* RhPt2Cu (Cmmm): r²SCAN compression modulus 249 GPa